Calculated properties

Within r2SCAN+rVV10, a zero-bias MIM junction of FE Hf0.5Zr0.5O2(001) (Pca2_1) with Mo(110) on both sides (8 cation planes thick, ordered alloy, bcc Mo strained to fit the film, abrupt single-domain model, polarization counted from cubic fluorite, with Nb in place of the metal of the electrode's first plane at its top interface, polarized toward the top interface, at the interface that the polarization points toward) (remark: not checked against measurements; the film reconstructed here) is found to have an areal density of contacts from the film's O to the electrode's Nb of 13.9 per nm², a shortest length of contacts from the film's O to the electrode's Nb of 2.08 Å, a mean length of contacts from the film's O to the electrode's Nb of 2.20 Å, an areal density of contacts from the film's Zr to the electrode's Nb of 13.9 per nm², a shortest length of contacts from the film's Zr to the electrode's Nb of 2.92 Å and a mean length of contacts from the film's Zr to the electrode's Nb of 3.27 Å.